[ωB97M-V//ωB97X-D3(BJ)] polar dissociation of an isolated ZrOBr₂ molecule to ZrOBr⁺ and Br⁻ by electron impact (remark: not checked against measurements): thermochemical threshold E_th(0 K) = 8.27 eV
[r2SCAN+rVV10 on rescaled PBEsol geometries] Cu (Fm-3m), step along [1-10] on the (110) surface, unreconstructed, one layer high, from the vicinal (9 9 -1) surface with terraces 16.1 Å wide (remark: rough, as it depends on the slab's thickness; such dipoles came out smaller than the few measured ones): electric dipole moment of one repeat length of step (positive for work function change ΔΦ < 0) = -0.041 D
[HISS] peroxo species hosting self-trapped holes (charge state +2) in amorphous In-Ga-Zn-O (cation composition 10:1:1), at most a few Å from an O site at E_VBM, starting coordination 1 × Ga (r = 1.89 Å) + 3 × In (r = 2.10, 2.25, 2.38 Å) (remark: a learned potential made the glass; not checked against measurements, and a related check on crystals missed; a single hole may be bound too weakly; one site in one model; includes a lasting rearrangement of the glass): trap depth E_c − E_t (+/2+) = 1.27 eV, trap level E_t − E_v (+/2+) = 1.78 eV
[r2SCAN+rVV10] a shorted capacitor of polar (Pca21) Hf0.5Zr0.5O2 (111) between Ru(0001) electrodes, 6 cation planes thick, ordered alloy, hcp Ru strained to fit the film, abrupt single-domain model, polarization counted from cubic fluorite, with Al in place of all the outermost cations and 1/2 O removed for each outermost cation at its top interface, polarized toward the top interface, planes counted from the interface that the polarization points away from (remark: not checked against measurements): LDOS at E_F (cation plane 1) = 0.083 per eV per cation, LDOS at E_F (cation plane 2) = 0.0049 per eV per cation, LDOS at E_F (cation plane 3) = 0.00026 per eV per cation, LDOS at E_F (cation plane 4) = 0.00033 per eV per cation, LDOS at E_F (cation plane 5) = 0.0096 per eV per cation, LDOS at E_F (cation plane 6) = 0.021 per eV per cation
[HSE06-D3(BJ)//r2SCAN+rVV10] amorphous SiO2 with 4.1 OH per nm², reaction O-H* + Ru(EtCp)(dmpd) → O-Ru(EtCp)* + Hdmpd (Ru(EtCp)(dmpd) = (2,4-dimethylpentadienyl)(ethylcyclopentadienyl)ruthenium) at a full inhibitor layer of trimethoxy(propyl)silane (bound by Si(nPr)(OMe)3 + H* → SiC5H13O2* + CH4O; 2.8 per nm²), less one molecule per cell,, 1.45 nm² cell (remark: not checked against measurements; one patch of a glass that a learned potential made; the slab has a lower form): transition-state level, with the zero of energy at the separated reactants = 0.31 eV, ΔE‡ (from the adsorbed state) = 1.23 eV, shift of the transition-state energy by the inhibitor, inhibited less uninhibited surface, each at its best site = 0.87 eV, ΔE_r for forming the adsorbed products from the non-interacting reactants = 0.24 eV, overall reaction energy, separated reactants to separated products = 1.43 eV
[HSE06 ΔSCF on r2SCAN+rVV10 geometries] gaseous ethanethiol (EtSH), S atom (bonded to H and C), in the isolated-molecule limit: vacuum-referenced S 2p3/2 core-level binding energy calibrated against one experimental peak = 169.19 eV, S 2p3/2 XPS peak shift in binding energy, referenced to S with 2 bonded H neighbours in H₂S vapour = -1.01 eV
[RPBE//rev-vdW-DF2] reaction Rh(acac)* → Rh* + acac* on Rh(211), acac: acetylacetonate: reaction barrier measured from the adsorbed reactant = 0.63 eV
[B2GP-PLYP-D3(BJ)//ωB97X-D3(BJ)] electron-impact dissociative attachment of HfO₂ gas forming HfO and O⁻ (remark: not checked against measurements): thermochemical threshold E_th(0 K) = 4.06 eV